First-principles data

We ran ωB97M-V//ωB97X-D3(BJ) on the gas-phase dissociation Mo(CO)4(N2)⁺ → Mo(CO)3(N2) + CO⁺ (remark: not checked against measurements; far from the other functionals) and found that its 0 K dissociation energy is 8.04 eV.
We ran ωB97M-V//ωB97X-D3(BJ) on ZrCl4(OH2)⁻(g) → ZrCl4⁻(g) + H2O(g) (remark: not checked against measurements) and found that its 0 K dissociation energy is 0.48 eV.
We ran ωB97M-V//ωB97X-D3(BJ) on the gas-phase dissociation CF2=CH⁺ → C2HF + F⁺ (parent molecule: 2,2-difluorovinyl radical) (remark: not checked against measurements; a ground state's spin is unsure) and found that its 0 K dissociation energy is 10.05 eV.
We ran ωB97M-V//ωB97X-D3(BJ) on gas-phase elimination of an atomic chlorine anion from NiCl2⁻ to leave NiCl (remark: not checked against measurements; an electronic state is unsure) and found that its 0 K dissociation energy is 3.11 eV.
We ran ωB97M-V//ωB97X-D3(BJ) on the gas-phase dissociation Mo(NtBu)2(OH)2⁺ → Mo(NtBu)2(OH) + OH⁺ (remark: not checked against measurements) and found that its 0 K dissociation energy is 9.63 eV.
We ran ωB97M-V//ωB97X-D3(BJ) on the gas-phase reaction SnCl2I⁻ → SnCl2⁻ + I (remark: not checked against measurements) and found that its 0 K dissociation energy is 3.11 eV.
We ran ωB97M-V//ωB97X-D3(BJ) on the gas-phase dissociation WMe⁺ → W + CH3⁺ (remark: not checked against measurements; a ground state's spin is unsure) and found that its 0 K dissociation energy is 5.15 eV.
When the gas-phase dissociation RuMe(CO)2⁺ → Ru(CO)2⁺ + CH3 is calculated with ωB97M-V//ωB97X-D3(BJ) (remark: not checked against measurements), the 0 K dissociation energy is 2.38 eV.
When the gas-phase dissociation SnOI⁺ (rearranged) → SnI⁺ + O is calculated with ωB97M-V//ωB97X-D3(BJ) (remark: not checked against measurements), the 0 K dissociation energy is 2.78 eV.
When the gas-phase dissociation Re(OMe)⁺ → Re + OCH3⁺ (rearranged) is calculated with ωB97M-V//ωB97X-D3(BJ) (remark: not checked against measurements), the 0 K dissociation energy is 2.48 eV.
When the dissociation of AsI⁻ into As and I⁻ in the gas phase is calculated with ωB97M-V//ωB97X-D3(BJ) (remark: not checked against measurements), the 0 K dissociation energy is 0.60 eV.
When the gas-phase dissociation Pt(acac)⁻ → Pt⁻ + acac (acac: acetylacetonato) is calculated with ωB97M-V//ωB97X-D3(BJ) (remark: not checked against measurements), the 0 K dissociation energy is 2.15 eV.
We ran ωB97M-V//ωB97X-D3(BJ) on the gas-phase dissociation Mo(NtBu)(OH)⁺ → Mo(OH)⁺ + NtBu (remark: not checked against measurements) and found that its 0 K dissociation energy is 5.15 eV.
When the gas-phase dissociation GeF2(NH2)2⁺ → GeF2(NH2) + NH2⁺ is calculated with ωB97M-V//ωB97X-D3(BJ) (remark: not checked against measurements), the 0 K dissociation energy is 4.97 eV.
When the NSi2H6⁻ + SiH3 fragmentation channel of gas-phase SiH3(NSi2H6)⁻ is calculated with ωB97M-V//ωB97X-D3(BJ) (remark: not checked against measurements; the ion is at best metastable), the 0 K dissociation energy is 0.98 eV.
When the reaction CuI⁺(g) → Cu⁺(g) + I(g) is calculated with ωB97M-V//ωB97X-D3(BJ) (remark: not checked against measurements; includes a large, rough spin-orbit shift), the 0 K dissociation energy is 1.73 eV.
We ran ωB97M-V//ωB97X-D3(BJ) on the gas-phase dissociation Ge(OH)(dmap)⁻ (rearranged) → Ge(OH)⁻ + dmap (dmap: 1-dimethylamino-2-propoxo) (remark: not checked against measurements; the ion is at best metastable; a dipole-bound anion wouldn't show in this basis) and found that its 0 K dissociation energy is 3.59 eV.
We ran ωB97M-V//ωB97X-D3(BJ) on gas-phase elimination of an atomic hydrogen anion from Nb(O)H⁻ to leave NbO (remark: not checked against measurements; a ground state's spin is unsure) and found that its 0 K dissociation energy is 3.09 eV.
When gas-phase elimination of an atomic chlorine anion from MoCl(CO)⁻ to leave Mo(CO) is calculated with ωB97M-V//ωB97X-D3(BJ) (remark: not checked against measurements), the 0 K dissociation energy is 2.61 eV.
When the gas-phase reaction FeF2(CO)2⁻ → FeF(CO)2⁻ + F is calculated with ωB97M-V//ωB97X-D3(BJ) (remark: not checked against measurements; a ground state's spin is unsure; spin-contaminated), the 0 K dissociation energy is 4.71 eV.
We ran ωB97M-V//ωB97X-D3(BJ) on the gas-phase dissociation Hf(MeCp)2(OMe)⁻ → Hf(MeCp)(OMe) + MeCp⁻ (remark: not checked against measurements; spin-contaminated; more diffuse functions might bind the anion more) and found that its 0 K dissociation energy is 2.73 eV.
When removal of one neutral fluorine atom from WF5(OH)⁺ in vacuum to leave WF4(OH)⁺ is calculated with ωB97M-V//ωB97X-D3(BJ) (remark: not checked against measurements), the 0 K dissociation energy is 1.37 eV.
We ran ωB97M-V//ωB97X-D3(BJ) on the gas-phase dissociation GaH2(OSiMe3)⁻ → GaH(OSiMe3) + H⁻ (remark: not checked against measurements) and found that its 0 K dissociation energy is 2.98 eV.
We ran ωB97M-V//ωB97X-D3(BJ) on the gas-phase dissociation Hf(NMe2)(OEt)⁻ → Hf(NMe2) + OEt⁻ (remark: not checked against measurements; more diffuse functions might bind the anion more) and found that its 0 K dissociation energy is 3.54 eV.
We ran ωB97M-V//ωB97X-D3(BJ) on the gas-phase dissociation GeMe2(NH2)⁻ → GeMe2⁻ + NH2 (remark: not checked against measurements) and found that its 0 K dissociation energy is 3.25 eV.
We ran ωB97M-V//ωB97X-D3(BJ) on the gas-phase reaction MoHF2⁻ → MoHF⁻ + F (remark: not checked against measurements) and found that its 0 K dissociation energy is 5.48 eV.
We ran ωB97M-V//ωB97X-D3(BJ) on the gas-phase dissociation Ti(OMe)4⁻ → Ti(OMe)3 + OCH3⁻ (remark: not checked against measurements) and found that its 0 K dissociation energy is 2.85 eV.
We ran ωB97M-V//ωB97X-D3(BJ) on the SiHBr + F⁺ dissociation channel of isolated SiHFBr⁺ (remark: not checked against measurements) and found that its 0 K dissociation energy is 14.56 eV.
When ScH2(OH)⁻(g) → ScH2⁻(g) + OH(g) is calculated with ωB97M-V//ωB97X-D3(BJ) (remark: not checked against measurements; spin-contaminated), the 0 K dissociation energy is 5.44 eV.
We ran ωB97M-V//ωB97X-D3(BJ) on the gas-phase dissociation Rh(OMe)2⁻ (rearranged) → Rh(OMe) + OCH3⁻ (remark: not checked against measurements) and found that its 0 K dissociation energy is 3.21 eV.
We ran ωB97M-V//ωB97X-D3(BJ) on the dissociation of Fe(CO)4(NH3)⁺ into Fe(CO)4 and NH3⁺ in the gas phase (remark: not checked against measurements; the double hybrid and the other functionals disagree; far from the other functionals; a ground state's spin is unsure) and found that its 0 K dissociation energy is 4.59 eV.
When the dissociation of N(OH)⁺ into N and OH⁺ in the gas phase is calculated with ωB97M-V//ωB97X-D3(BJ) (remark: not checked against measurements), the 0 K dissociation energy is 6.37 eV.